Computed values

Crystal & System & Method & Remark & Result \\
\hline
scission by HF(aq) with H$_3$PO$_4$(aq) of the Si–N bond in the Si(NH$_2$)$_3$-N(SiH$_3$)$_2$ cluster model of SiN_x & with 3 extra water molecules treated explicitly, 1 mol L⁻¹ preassembled etchant, via an associative pathway & PBE0-D3(BJ)/SMD//B3LYP-D4 & this method missed its lab check; the change with temperature is unreliable; probably overstates the barrier, as another protonated group would leave first; rough, as its top isn't a saddle; ωB97M-V's Si-N barriers are far below those from measured etch rates & log10 of the Eyring rate per bond in s⁻¹ (80 °C, 1 mol/L of preassociated etchant) -3.8; log10 of the Eyring rate per bond in s⁻¹ (160 °C, 1 mol/L of preassociated etchant) -0.7 \\
Ge–Ge bond cleavage by water in the Ge cluster model GeH$_2$(GeH$_3$)-GeH$_3$ in the aqueous phase & extra explicit H2O: 4, medium: pure water, mechanism: direct with no adduct & ωB97M-V/C-PCM//B3LYP-D4 & this method missed its lab check; the change with temperature is unreliable; ωB97M-V's barriers for Ge and SiGe are far above those from measured etch rates & log10 of the Eyring rate per bond in s⁻¹ (80 °C, in pure water) -16.3; log10 of the Eyring rate per bond in s⁻¹ (160 °C, in pure water) -12.5 \\
hydrolytic cleavage of the indium–phosphorus bond of the InP model compound In(OH)$_2$(H$_2$O)-PH$_2$ by H$_3$O⁺ in aqueous acid & hydrolysis reaction, 3 additional explicit waters, etchant concentration 1 mol/L & PBE0-D3(BJ)/SMD//B3LYP-D4 & this method missed its lab check; the change with temperature is unreliable; the metal has fewer neighbors than in many solids, so may react far more easily than its film; the metal may hold too few waters; ωB97M-V's barriers on metals are below measured ones & log10 of the Eyring rate per bond in s⁻¹ (80 °C, 1 mol/L of etchant) 1.6; log10 of the Eyring rate per bond in s⁻¹ (160 °C, 1 mol/L of etchant) 3.8 \\
aqueous cleavage of the Zn-O bond of Zn(OH)(H2O)2-OZn(OH)(H2O)2 (a cluster model of an oxide of In, Ga, Zn or Sn, such as IGZO or ITO) by acetic acid & 3 additional explicit H₂O, etchant at 1 mol L⁻¹, path starting with binding of the new group at the metal center & r2SCAN-D4/SMD//B3LYP-D4 & this method missed its lab check; the change with temperature is unreliable; the metal has fewer neighbors than in many solids, so may react far more easily than its film; the metal may hold too few waters; ωB97M-V's barriers on metals are below measured ones; forms with a further bridge, which can be much lower, were left out & log10 of the Eyring rate per bond in s⁻¹ (80 °C, 1 mol/L of etchant) 8.2 \\